Calculated properties

compound & system & theory & remark & result \\
\hline
gaseous BMe2(CH2Ph) & name: (benzyl)dimethylborane & ωB97M-V without VV10//ωB97X-D3(BJ) & not checked against measurements & isotropic static electronic polarizability 18.0 Å3 \\
an adlayer of NH3 on Rh(100) & 1.16 nm² cell & r2SCAN+rVV10//rev-vdW-DF2 & at best metastable in rev-vdW-DF2; a forced packing, past saturation & average chemisorption or physisorption energy per adsorbate at 8.6 per nm², negative if bound -0.57 eV \\
V_N + F near the Al₂O₃/GaN(0001) interface & 0.9 Å into the GaN from interface 2, the N face, (000-1), of GaN against Al2O3 & HSE06 & one site in one model; not checked against measurements & E_b(F) at constant q = +2 (vs. free F atom, E_b > 0 means bound) 6.23 eV; E_b(F) at constant q = +1 (vs. free F atom, E_b > 0 means bound) 3.75 eV; E_b(F) at constant q = 0 (vs. free F atom, E_b > 0 means bound) 4.95 eV; binding energy relative to an isolated F atom with the Fermi level at midgap of GaN (positive = bound) 5.36 eV; binding energy relative to an isolated F atom with the Fermi level at the conduction band minimum of GaN (positive = bound) 4.73 eV \\
the aqueous conversion of [VO(HPO4)(H2O)4] (distorted octahedral, doublet, ligand bound by 1 phosphoryl O, protonated at phosphoryl O) to [VO(HPO4)(H2O)3] (octahedral, doublet, ligand bound by 2 phosphoryl O, protonated at phosphoryl O) & balanced by liquid water; ligand, in any protonation state: phosphate & r2SCAN-D4/SMD//B3LYP-D4 with no outer waters & not checked against measurements & ΔG°(25 °C) 0.7 kJ/mol \\
O interstitial near SiO₂ on polar-face 4H-SiC & 2.0 Å into the amorphous SiO2 from interface 2, the C face, (000-1), of 4H-SiC against SiO2, bonded to 1 O + 1 Si at charge 0, bonded to 2 Si at charge -2 & HSE06 & one site in one model; shallow levels aren't counted; its rebonding leaves an atom further out short of a bond; its depth differs with its charge & lowest-formation-energy charge state with the Fermi level at the valence band edge of 4H-SiC 0.00 e; stable charge state at the CBM of 4H-SiC -2 e \\
sinoite (disilicon dinitride oxide) & B_Si–Al_Si center, charge +1, spin 3/2, about C1 symmetry, nucleus: Si with 1 O at 1.61 Å and 3 N at 1.69 to 1.78 Å, 1.78 Å from the atom with the most spin & PBEsol on HSE06 geometries & - & Voronoi spin population of the atom 0.000 electrons \\
a-InGaZnO (In:Ga:Zn = 10:1:1) & O atom (bonded to 3 In; 2.74 Å from the defect) at an O vacancy holding two H (charge +2; as one H on metal and a hydroxyl; the missing O was bonded to 2 In and 1 Ga; nearest metals Ga at 1.8 Å, In at 2.0 Å, In at 2.3 Å, In at 3.2 Å and In at 3.5 Å) & HSE06 on r2SCAN geometries & such values missed their lab check; a learned potential made the glass & ¹⁷O C_Q 4.56 MHz \\
second transition state in the aqueous cleavage of the Si-O bond of Si(OH)3-OAs(OH)2 (a cluster model of arsenic-doped oxide) by OH⁻ with N(CH3)4⁺ & 3 further explicit waters, etchant at 1 mol/L, its parts already together, associative path; at this point: Si-O breaks & B3LYP-D4/C-PCM & - & r(Si–O_leaving) 2.253 Å; imaginary frequency (absolute value) 196 cm-1 \\